Simulation summary

Within GGA-PBEsol, Fe replacing Pt (Fe_Pt) in Ga2LaPdPt (space group Cmme) (1/6 substitution) (remark: doubtful: this method may have relaxed the cell to another structure than the given one) is found to have an average DOS within approximately ±0.4 eV of the Fermi level of 0.650 states/eV per atom, a spin polarisation near the Fermi level of -7.09 %, a total spin magnetic moment of the cell of 1.519 Bohr magnetons and a largest on-site spin moment of 1.613 Bohr magnetons.
Sn replacing Al (Sn_Al) in AlAsIn3Sb3 (space group P3m1) (1/4 substitution) was studied in r²SCAN+rVV10+SOC (remark: doubtful: it includes the strain energy of another functional's geometry), where its substitution energy equals 0.7 eV.
Within LDA, VMn (space group Pm-3m) is found to have a calculated E_gap of 0.0 eV.
The (010) surface of Ag3AuS2 (space group Ibam) (6.3 Å film) was studied in MS1, where its calculated direct gap Eg,dir equals 2.383 eV.
Within SevenNet-0 (machine-learned potential), Ag4CO6Si (space group Pm) is found to have a VRH shear modulus G of 15.10 GPa, a Hill Young's modulus EH of 41.34 GPa, a maximum zone-centre vibrational frequency of the computational cell of 1477 cm⁻¹, a Hill-averaged Poisson ratio of 0.369, a longitudinal acoustic velocity (polycrystalline average) of 3.493 km/s and a speed of sound (shear waves, polycrystal) of 1.590 km/s.
AuI2Rb3 (100) (space group I4/mmm) (10.2-Å-thick slab) was studied in HSE, where its surface formation energy equals 0.2 J m⁻².
Al2N2Ti3V (space group P3m1) was studied in MS1, where its calculated E_gap equals 0.0 eV.
Within WC, Au substituting for Pd in BaPd3Ga2 (space group P6/mmm) (1 in 18) (remark: doubtful: it includes the strain energy of another functional's geometry) is found to have a substitution energy of 0.7 eV.
Zr replacing Ga (Zr_Ga) in zinc-blende gallium antimonide (1/16 substitution) was studied in LDA (remark: doubtful: the moment doesn't fit the electron count, so bands are partly filled on this k-mesh), where its total spin magnetic moment of the cell equals 0.774 Bohr magnetons and its largest on-site spin moment equals 0.325 Bohr magnetons.
AlSe2Y3 (001) (space group Immm) (12.7-Å-thick slab) was studied in r²SCAN+rVV10 (remark: doubtful: it includes the strain energy of another functional's geometry), where its surface formation energy equals 1.2 J m⁻².
Within optPBE-vdW, a neutral O interstitial defect (O_i) in Ba3Ga4Ru4 (space group I-42m) (33-atom host supercell, chemical potentials taken from the elemental phases) (remark: doubtful: it includes the strain energy of another functional's geometry) is found to have a defect formation enthalpy ΔHf of -2.8 eV.
Within MACE-MPA-0+D3(BJ) (machine-learned potential), In replacing Zn (In_Zn) in OSrTeZn (space group P21) (1/8 substitution) is found to have a substitution energy of 0.7 eV.